First-principles data

Compound  System  Theory  Remark  Result
α-cristobalite SiO2(101) surface with 4.9 single silanol groups per nm²  band of the bend of OH bonded to Si (mixed with the Si-O stretch of OH bonded to Si; motion of the slab's own bonds; the 2nd highest in wavenumber of 3 such; one mode per cell) at the reacting site after the step Ge-O-H* + HfCl4 → Ge-O-HfCl3* + HCl (earlier: GeCl4 binds at O-H and loses Cl as HCl, then H2O replaces the grafted group's Cl with OH, releasing HCl (three times)), 1.6 nm² per periodic cell  r²SCAN+rVV10  such values missed their lab check in r2SCAN+rVV10; the product may have lower forms  harmonic wavenumber 960 cm-1
F-terminated amorphous HfO2 (6.7 F nm⁻²)  surface Hf atom (bonded to 3 O and 4 F, and to Cl of the adsorbate; 2.7 Å below the adsorbate-free surface's top heavy atom) beside intact adsorbed HCl, areal coverage of 0.84 per square nanometer  r²SCAN ΔSCF on r²SCAN+rVV10 geometries  its lab check passed, but had no case like this; one small patch, and a learned potential made the glass; the surface is metastable, as it has a lower form; at best metastable, as a reacted form is lower; less sure for a transition metal in a compound  core-level Hf 4f7/2 binding-energy shift (relative to the substrate's own line) 0.93 eV; initial-state part of the Hf 4f7/2 shift (relative to the substrate's own line) 0.76 eV; final-state (screening) part of the Hf 4f7/2 shift (relative to the substrate's own line) 0.17 eV
2×1-reconstructed Si(100) with each dimer atom terminated by one H  reaction Si-H* + FeCp2 → Si-Fe(C5H5)* + CpH (ligand exchange on a hydrogen-ended surface), in-plane supercell area 1.18 nm²  r²SCAN+rVV10  not checked against measurements; a spin crossing wasn't calculated  activation barrier (from the adsorbed state) 2.09 eV; transition-state energy (relative to the separated reactants) 1.57 eV; reverse barrier (from an intermediate) 0.15 eV
wurtzite gallium nitride  point defect Na_Ga, charge +1, C3v symmetry, local vibrational mode: the 3rd highest of 3, mostly of atoms other than the defect's Na, in a phonon gap  r2SCAN meta-GGA  its lab check passed, but had no case like this; the ground state's spin is unsure  isotope shift of the harmonic wavenumber (¹⁵N in place of ¹⁴N at an N 2.24 Å from the defect's Na) -11.7 cm-1